Calculated properties

VS (vanadium(II) sulfide) (P$\bar{6}$m2) was studied in PET-OMAD-S (machine-learned potential), where its elastic constant C44 equals 140.1 GPa, its highest zone-centre vibration of the computed cell equals 408.9 cm⁻¹, its Poisson's ratio (Hill average) equals 0.219, its longitudinal speed of sound in a polycrystal equals 7.839 km/s, its transverse speed of sound in a polycrystal equals 4.701 km/s and its elastic Debye temperature equals 663.7 K.
Within MACE-MPA-0+D3(BJ) (machine-learned potential), AlSiS (R-3m) (-0.75% biaxial strain in the (0001) plane) is found to have an energy relative to the unstrained cell of 0.845 meV/atom and a mean in-plane stress, positive in tension of -0.891 GPa.
Li$_{4}$CuNF$_{2}$ (Immm) was studied in DFT-PBEsol, where its lowest optical phonon at the zone centre (negative if imaginary) equals -140.4 cm⁻¹.
Within DFT-PBEsol, AgCaYF$_{6}$ (silver calcium yttrium fluoride) (P3) is found to have a lowest optical phonon at the zone centre (negative if imaginary) of 10.67 cm⁻¹, a mean electronic relative permittivity of 2.884, a long-wavelength refractive index (mean over directions) of 1.698 and a birefringence (extraordinary less ordinary index) of 0.021.
Within DFT (LDA), Ga$_{2}$SbSe (P4/mmm) is found to have a density of states within about 0.2 eV of the Fermi level of 0.331 states/eV per atom.
Y2Ag2Te3Se (Cm) was studied in DFT-r2SCAN, where its formation energy equals -1.18 eV/atom.
antifluorite dimagnesium germanide (Fm$\bar{3}$m) was studied in DFT-r2SCAN, where its formation energy equals -0.35 eV/atom. In the lab, it shows a formation enthalpy of -115 kJ/mol (CaF2 type (C1), 298 K).
Within DFT-r2SCAN, Pt$_{2}$SSe (P$\bar{4}$m2) (under uniaxial strain of -1% in the [110] direction) is found to have a calculated band gap of 0.44 eV.